At the B3LYP-D4/C-PCM with no outer waters level, aqueous-phase [Ti(C2O4)(OH)3(H2O)]− (distorted octahedral, singlet, ligand bound by 2 carboxyl O; ligand, in any protonation state: oxalate) shows a shortest bond length from Ti to the ligand's carboxyl O of 2.068 Å, a longest bond length from Ti to the ligand's carboxyl O of 2.078 Å, a shortest bond length from Ti to hydroxide of 1.841 Å, a longest bond length from Ti to hydroxide of 1.849 Å and a bond length from Ti to water of 2.314 Å.